Calculated properties

* ScTiH4 (P4/mmm): r2SCAN formation energy -0.65 eV per atom
* LiNiZnSi (F-43m): r2SCAN formation energy -0.24 eV per atom
* LaCuO3 (Pnma): r2SCAN formation energy -2.21 eV per atom
* intermetallic Zr3ReIn2 (P4/mmm): PBEsol formation energy -0.33 eV per atom
* yttrium rhodium carbide YRhC2 (Amm2): r2SCAN formation energy -0.43 eV per atom
* α-B2O3 (P3121): r2SCAN formation energy -2.54 eV per atom; vs experimental value: formation enthalpy = -1272 kJ/mol (hexagonal)
* Cs4Ge2ICl7 (Cm): r²SCAN+rVV10 formation energy -1.69 eV per atom
* lithium yttrium selenide LiYSe2 (P3m1): r²SCAN+rVV10 formation energy -1.94 eV per atom
* zirconium oxide Zr3O (R32): r²SCAN+rVV10 formation energy -1.55 eV per atom
* yttrium telluride YTe2 (P4/nmm): r²SCAN+rVV10 formation energy -1.38 eV per atom
* intermetallic Li5Bi6 (Immm): r2SCAN formation energy -0.34 eV per atom
* ordered TlI0.5Br0.5 (Pmma): rev-vdW-DF2 formation energy -0.73 eV per atom
* lanthanum iron nitride LaFeN2 (P4/mmm): r2SCAN formation energy -0.91 eV per atom
* lanthanum iridium silicide LaIrSi3 (I4mm): r2SCAN formation energy -0.89 eV per atom
* cesium aluminum oxide CsAl3O5 (C2/c): r2SCAN formation energy -2.98 eV per atom
* hexagonal BiK3 (P63/mmc): r²SCAN+rVV10 formation energy -0.51 eV per atom; vs experimental value: formation enthalpy = -226.5 kJ/mol, or -0.5869 eV/atom